First-principles data

When an oxygen monovacancy (V_O) in Hf₃GeO₈ [No. 215] (Wyckoff 4e, fractional coordinates (0.7, 0.7, 0.7), defect formation energy minimized over allowed chemical potentials) is calculated with r²SCAN with HSE06 band edges (remark: further charges may be stable), the energy of formation for net charge +2 with the electron chemical potential at the VBM is -3.94 eV, the energy of formation for net charge +1 with the electron chemical potential at the VBM is -0.81 eV and the energy of formation for net charge 0 with the electron chemical potential at the VBM is 1.67 eV. When the (101) surface of Cd₂SnAs₄ [No. 62] (terminated by Cd₂As over As) is calculated with r²SCAN+rVV10, the calculated band gap energy at the crystal face is 0.44 eV.